Calculated properties

ordered Hf₀.₅Zr₀.₅O₂ (Pc), Hᵢ-Ti(Hf), an ordered alloy, in its lowest form at each charge by DD-r²SCAN (remark: not checked against measurements) => ΔV_rel (q = +1, EF = EV) -3.6 Å^3, relaxation volume for q = +1, EF at the CBM -1.5 Å^3, ∂E^f/∂ε_biax, (001) plane, tensile ε > 0, q = +1, EF = VBM 76 meV/%, slope of defect formation energy vs. tensile strain, uniaxial stress along [100], charge +1, Fermi level at the valence band edge -3 meV/%
face-centered cubic gold, Vac(Au) by RPBE (remark: the same calculation in PBEsol missed its lab check) => Ω_rel -6.7 Å^3, slope of the defect formation energy versus biaxial strain in the (111) plane (tensile positive) 29 meV/%, dE_f/dε (uniaxial stress ∥ [100], tensile ε > 0) 4 meV/%
alpha-quartz silicon dioxide, P(Si), in its lowest form at each charge by DD-r²SCAN (remark: not checked against measurements) => ΔV_rel (q = -1, EF = EV) 7.7 Å^3, relaxation volume for q = -1, EF at the CBM -13.0 Å^3, ∂E^f/∂ε_biax, (001) plane, tensile ε > 0, q = -1, EF = VBM -84 meV/%, minimum ∂E_form/∂ε over orientations, uniaxial tension along [100] with lateral relaxation, charge state -1, Fermi level at Ev -54 meV/%, strain coefficient of the formation energy (tension positive) for uniaxial loading along [100] with free lateral relaxation, most positive over orientations, charge -1, Fermi level at EV -24 meV/%
face-centered cubic iridium, Vac(Ir)-Ti(Ir), in the lowest form on its migration path by PBEsol (remark: a rival form or path lies close; this method missed its lab check) => Ω_rel -4.7 Å^3
4H-silicon carbide (P6₃mc), Vac(C)-Vac(C), in its lowest form at each charge by r2SCAN (remark: not checked against measurements) => ΔV_rel (q = +1, EF = EV) -2.4 Å^3, relaxation volume for q = +1, EF at the CBM -2.0 Å^3, ∂E^f/∂ε_biax, (001) plane, tensile ε > 0, q = +1, EF = VBM 243 meV/%, minimum ∂E_form/∂ε over orientations, uniaxial tension along [100] with lateral relaxation, charge state +1, Fermi level at Ev -30 meV/%, strain coefficient of the formation energy (tension positive) for uniaxial loading along [100] with free lateral relaxation, most positive over orientations, charge +1, Fermi level at EV 161 meV/%
monoclinic hafnium dioxide, Bᵢ, in the lowest form on its migration path by PBEsol (remark: a rival form or path lies close; not checked against measurements) => ΔV_rel (q = +3, EF = EV) 4.0 Å^3, relaxation volume for q = +3, EF at the CBM 8.4 Å^3
β-silicon nitride, Asᵢ, in the lowest form on its migration path by PBEsol (remark: not checked against measurements) => ΔV_rel (q = -1, EF = EV) 5.2 Å^3, relaxation volume for q = -1, EF at the CBM 3.1 Å^3
nickel monoaluminide (Pm3̄m), substitutional C (C_Ni) in the off-centre configuration by r2SCAN => ΔV_rel, 216-site supercell 2.7 Å^3, shortest defect–Ni distance 1.93 Å, distance of the C defect atom from the centre of its site 1.16 Å, Bader charge on the C point-defect atom -2.52 e
IGZO (P2/m), Vac(Zn)-Hf(In), with its cations ordered, in its lowest form at each charge by DD-r²SCAN (remark: not checked against measurements) => ΔV_rel (q = -1, EF = EV) -2.4 Å^3, relaxation volume for q = -1, EF at the CBM -6.0 Å^3, ∂E^f/∂ε_biax, (001) plane, tensile ε > 0, q = -1, EF = VBM -98 meV/%, slope of defect formation energy vs. tensile strain, uniaxial stress along [100], charge -1, Fermi level at the valence band edge -47 meV/%
titanium disilicide (Fddd), Hf(Ti), with a the shortest axis and c the longest by r2SCAN => ΔV_rel, 192-site supercell 6.6 Å^3, shortest defect–Si distance 2.61 Å, Bader charge on the Hf point-defect atom 1.31 e
monoclinic zirconium oxide (P2₁/c), Alᵢ, in the lowest form on its migration path by HSE06 (remark: not checked against measurements) => ΔV_rel (q = +3, EF = EV) 8.1 Å^3, relaxation volume for q = +3, EF at the CBM 6.4 Å^3
body-centered cubic tungsten, Ru(W) by PBEsol (remark: this method missed its lab check) => Ω_rel -1.9 Å^3, slope of the defect formation energy versus biaxial strain in the (110) plane (tensile positive) 45 meV/%, dE_f/dε (uniaxial stress ∥ [100], tensile ε > 0) 17 meV/%